DFT results

HSE06 on r2SCAN geometries run on amorphous oxide of In and Zn in the atomic ratio 1:2, O atom (bonded to 4 Zn; 2.92 Å from the defect) at interstitial H (charge -1; as H on metal; nearest metals Zn at 1.6 Å, In at 2.2 Å, Zn at 2.4 Å, In at 3.1 Å and Zn at 3.1 Å) (remark: such values missed their lab check; a learned potential made the glass; usually not the lowest form at this charge) finished: quadrupole coupling C_Q of ¹⁷O = -1.59 MHz
r2SCAN meta-GGA run on non-crystalline In–Ga–Zn oxide with [In]:[Ga]:[Zn] = 2:1:3, O atom (bonded to 2 In and 2 Zn; 3.72 Å from the defect) at interstitial H (charge -1; as H on metal; nearest metals In at 1.8 Å, Ga at 1.9 Å, Zn at 2.5 Å, Zn at 3.2 Å and In at 3.3 Å) (remark: such values missed their lab check; a learned potential made the glass; usually not the lowest form at this charge; includes a lasting rearrangement of the glass) finished: quadrupole coupling C_Q of ¹⁷O = -2.69 MHz, field-gradient asymmetry η = 0.10
r2SCAN meta-GGA run on amorphous In-Ga oxide (In:Ga = 1:2), O atom (bonded to 2 In and 1 Ga; 3.32 Å from the defect) at an O vacancy holding one H (charge +1; as H on metal; the missing O was bonded to 3 Ga; nearest metals Ga at 1.9 Å, Ga at 1.9 Å, Ga at 2.6 Å, In at 3.2 Å and Ga at 3.3 Å) (remark: such values missed their lab check; a learned potential made the glass) finished: quadrupole coupling C_Q of ¹⁷O = 4.88 MHz, field-gradient asymmetry η = 0.43
HSE06 on r2SCAN geometries run on amorphous oxide of Ga and Zn in the atomic ratio 1:1, O atom (bonded to 1 Ga and 2 Zn at 1.81 to 1.96 Å), defect-free, quenched sample 5 (remark: such values missed their lab check; a learned potential made the glass) finished: quadrupole coupling C_Q of ¹⁷O = 4.42 MHz
HSE06 on r2SCAN geometries run on amorphous In-Ga-Zn oxide (In:Ga:Zn = 1:2:1), O atom (bonded to 2 Ga and 1 Zn; to 2 Ga and 2 Zn without the defect; 2.85 Å from the defect) at interstitial H (charge -1; as a hydroxyl; nearest metals Zn at 2.3 Å, Zn at 2.4 Å, Ga at 2.6 Å, Zn at 2.8 Å and Ga at 3.1 Å) (remark: such values missed their lab check; a learned potential made the glass; metals trap two of the electrons, and in HSE06 such forms are almost never as stable as charge +1) finished: quadrupole coupling C_Q of ¹⁷O = 5.47 MHz
r2SCAN meta-GGA run on amorphous Ga-Zn oxide (Ga:Zn = 5:1), O atom (bonded to 1 Ga and 2 Zn; 3.47 Å from the defect) at interstitial H (charge -1; as a hydroxyl; nearest metals Ga at 2.5 Å, Ga at 2.8 Å, Ga at 2.8 Å, Ga at 2.8 Å and Zn at 3.2 Å) (remark: such values missed their lab check; a learned potential made the glass; metals trap two of the electrons) finished: quadrupole coupling C_Q of ¹⁷O = 4.78 MHz, field-gradient asymmetry η = 0.86
LAK on r2SCAN geometries run on non-crystalline In–Ga–Zn oxide with [In]:[Ga]:[Zn] = 5:1:6, O atom (bonded to 2 In and 2 Zn; 2.91 Å from the defect) at an O vacancy holding one H (charge +1; as H on metal; the missing O was bonded to 4 Zn; nearest metals Zn at 1.9 Å, Zn at 1.9 Å, Zn at 1.9 Å, Zn at 2.2 Å and Ga at 3.4 Å) (remark: such values missed their lab check; a learned potential made the glass) finished: quadrupole coupling C_Q of ¹⁷O = -1.69 MHz
HSE06 on r2SCAN geometries run on amorphous In-Zn oxide (In:Zn = 5:1), O atom (bonded to 2 In and 2 Zn at 1.89 to 2.45 Å), defect-free, quenched sample 6 (remark: such values missed their lab check; a learned potential made the glass) finished: quadrupole coupling C_Q of ¹⁷O = 3.46 MHz